Calculated properties

Task: estimate the MACE-MPA-0+D3(BJ) (machine-learned potential) result for Sb8Se5STe6 in Cm, monoclinic (uniaxial [100] strain of +1.5%).
Answer: strain energy per atom 0.535 meV/atom and uniaxial stress σ (positive in tension) 0.392 GPa

Task: estimate the PET-OMAD-S (machine-learned potential) result for Mo2GaC MAX phase in P63/mmc (+6.75% shear strain between [1-100] and [11-20]).
Answer: strain energy per atom 13.59 meV/atom and shear stress 5.115 GPa

Task: estimate the MACE-MPA-0 (machine-learned potential) result for HfFeAl5 in P4/mmm, tetragonal ((110) in-plane biaxial strain of -3.6%, no out-of-plane cell relaxation).
Answer: strain energy per atom 50.71 meV/atom and average in-plane normal stress (+ tensile, − compressive) -15.56 GPa

Task: estimate the r2SCAN result for CrSi in P213 (+3% biaxial strain in the (110) plane, other dimensions held) (remark: doubtful).
Answer: strain energy per atom 33.19 meV/atom

Q: What does MACE-MPA-0 (machine-learned potential) give for Y2Au3Si in Pmm2, orthorhombic (biaxially strained by +1% in the (100) plane)?
A: The strain energy per atom is 2.653 meV/atom and the average in-plane normal stress (+ tensile, − compressive) is 1.979 GPa.

Task: estimate the PBEsol result for Bi2S3 in Pccn (+0.8% biaxial strain in the (001) plane).
Answer: strain energy per atom 0.700 meV/atom and average in-plane normal stress (+ tensile, − compressive) 0.539 GPa

Q: What does OFR2 give for B2 MnPd in Pm-3m (-1.2% biaxial strain in the (001) plane) (remark: not the ground state; doubtful)?
A: The strain energy per atom is -4.056 meV/atom.

Task: estimate the LDA result for gray As in R-3m, rhombohedral (uniaxial [1-100] strain of -2%).
Answer: strain energy per atom 2.327 meV/atom and uniaxial stress σ (positive in tension) -1.532 GPa

Q: What does PBEsol give for OsRuRh8 in P2/m (-3% biaxial strain in the (100) plane, other dimensions held)?
A: The strain energy per atom is 64.75 meV/atom and the average in-plane normal stress (+ tensile, − compressive) is -28.04 GPa.

Q: What does MACE-MPA-0 (machine-learned potential) give for Ca3ZnO in Pm-3m (+2% biaxial strain in the (110) plane, other dimensions held)?
A: The strain energy per atom is 6.203 meV/atom and the average in-plane normal stress (+ tensile, − compressive) is 2.094 GPa.

Task: estimate the PBEsol result for K2LiScBr6 in I4/m (+0.75% biaxial strain in the (001) plane).
Answer: strain energy per atom 0.194 meV/atom and average in-plane normal stress (+ tensile, − compressive) 0.232 GPa

Q: What does MEAM (force field) give for Fe5CoNi2 in I4/mmm (+1% biaxial strain in the (001) plane)?
A: The strain energy per atom is 1.224 meV/atom and the average in-plane normal stress (+ tensile, − compressive) is 1.584 GPa.

Task: estimate the LDA result for AgBC4N4 in P-43m, cubic (biaxially strained by +0.8% in the (001) plane).
Answer: strain energy per atom 0.047 meV/atom and average in-plane normal stress (+ tensile, − compressive) 0.058 GPa

Q: What does PET-MAD-S 1.6 (machine-learned potential) give for Ca2LaNbO6 in P21/c (+1% uniaxial strain along [001], other dimensions held)?
A: The strain energy per atom is 0.768 meV/atom and the uniaxial stress σ (positive in tension) is 1.769 GPa.

Q: What does PET-OMAD-S+D3(BJ) (machine-learned potential) give for GaAlS3 in Cmc21, orthorhombic ((010) in-plane biaxial strain of -2.25%, no out-of-plane cell relaxation)?
A: The strain energy per atom is 12.12 meV/atom and the average in-plane normal stress (+ tensile, − compressive) is -4.922 GPa.

Task: estimate the rVV10 result for C14H14N4O4 in P-1, triclinic (biaxially strained by +4.5% in the (100) plane).
Answer: strain energy per atom 1.206 meV/atom and average in-plane normal stress (+ tensile, − compressive) 0.374 GPa

Task: estimate the MACE-MPA-0 (machine-learned potential) result for Zn2SbTi3O8 in R-3m, rhombohedral ((10-10) in-plane biaxial strain of +2%, no out-of-plane cell relaxation).
Answer: strain energy per atom 8.037 meV/atom and average in-plane normal stress (+ tensile, − compressive) 4.749 GPa

Q: What does SevenNet-l3i5 (machine-learned potential) give for V2MoGe2 in P4/mbm, tetragonal (biaxially strained by +1% in the (110) plane) (remark: doubtful: it relaxed to a cell whose proportions differ from the given one's by over 8%)?
A: The strain energy per atom is 2.344 meV/atom and the average in-plane normal stress (+ tensile, − compressive) is 2.544 GPa.

Q: What does PET-OMat-S (machine-learned potential) give for K2TeBrCl5 in I4mm, tetragonal (+2.4% [100] uniaxial strain, lateral dimensions fixed) (remark: doubtful: a control may not isolate what it is meant to, or may not be quite as described)?
A: The strain energy per atom is 1.127 meV/atom and the uniaxial stress σ (positive in tension) is 0.321 GPa.

Q: What does MACE-MPA-0 (machine-learned potential) give for ordered Hf0.5Ti2.5Sn2 in P4/m, tetragonal (biaxially strained by -0.75% in the (001) plane)?
A: The strain energy per atom is 1.009 meV/atom and the average in-plane normal stress (+ tensile, − compressive) is -1.120 GPa.

Q: What does PET-MAD-S 1.6 (machine-learned potential) give for Nb2MoO8 in Cmm2, orthorhombic (uniaxial [010] strain of -1.2%)?
A: The strain energy per atom is 1.608 meV/atom and the uniaxial stress σ (positive in tension) is -3.026 GPa.

Q: What does r2SCAN give for Sn2Ge2Si3 in R3m, rhombohedral (biaxially strained by +1.6% in the (0001) plane)?
A: The strain energy per atom is 5.921 meV/atom and the average in-plane normal stress (+ tensile, − compressive) is 2.413 GPa.

Task: estimate the rigid-ion Morse (force field) result for tetragonal GeO2 (uniaxial [100] strain of -0.5%).
Answer: strain energy per atom 0.247 meV/atom and uniaxial stress σ (positive in tension) -1.697 GPa

Q: What does r2SCAN give for Ba2LaCoO6 in Fm-3m, cubic ((001) in-plane biaxial strain of +2%, no out-of-plane cell relaxation) (remark: doubtful)?
A: The strain energy per atom is 11.03 meV/atom.